Simulation summary

crystal & space group & functional & result \\
\hline
SrMgTe$_{2}$ & #166 & rMGGAC & hole mass (harmonic mean over directions) 0.400 m_e \\
AgIn$_{3}$P$_{2}$Se$_{2}$ & #115 & HSE06 & theoretical smallest direct gap 0.983 eV \\
Ag2BiAsO6 & C2 & SevenNet-0 (machine-learned potential) & formation energy -0.75 eV per atom \\
Cd$_{2}$Al$_{2}$S$_{2}$Se$_{3}$ & #164 & HSE06+D3 & volume 23.3 Å³ per atom \\